Simulation summary

The (1 1 0) face of zinc-blende Si0.5Ge0.5 (F-43m) (4.0 Å film, hydrogen-capped) was studied in r²SCAN, where its E_surf with the bulk solid and H2 molecules as reference states equals 0.224 J m⁻².
Within PBE, the (1 1 1) face of Si (silicon) (15.8 Å film, hydrogen-capped) is found to have an E_surf with the bulk solid and H2 molecules as reference states of 0.095 J m⁻².
The (10-10) face of R8 germanium (R-3) (3.6 Å film, hydrogen-capped) was studied in r²SCAN (remark: doubtful: it includes the strain energy of another functional's geometry), where its E_surf with the bulk solid and H2 molecules as reference states equals 0.189 J m⁻².
Within r²SCAN, the (1 1 0) face of 3C-silicon carbide (F-43m) (9.3 Å film, hydrogen-capped) (remark: doubtful: it includes the strain energy of another functional's geometry) is found to have an E_surf with the bulk solid and H2 molecules as reference states of -0.046 J m⁻².